Calculated properties

## NaAlSe2O8 [C2/m], (10-1) surface
r²SCAN results
γ_surf: 0.45 J m-2

## calcia (CaO)
r²SCAN results
volumetric mass density: 3.38 g/cm^3
crystal binding energy relative to isolated atoms: 5.68 eV atom⁻¹
observed: density 3.4 g/cm³ (lime, cubic), cohesive energy 5.5045 eV per atom (cubic, 0 K)

## iridium(IV) selenide (IrSe2) [Pnnm]
r2SCAN+rVV10 results
volumetric mass density: 10.02 g/cm^3
crystal binding energy relative to isolated atoms: 4.64 eV atom⁻¹
density of states at the Fermi level: 0.86 per eV per atom

## InHfSbS5 [C2/m]
r2SCAN+rVV10 results
volumetric mass density: 5.07 g/cm^3
crystal binding energy relative to isolated atoms: 4.43 eV atom⁻¹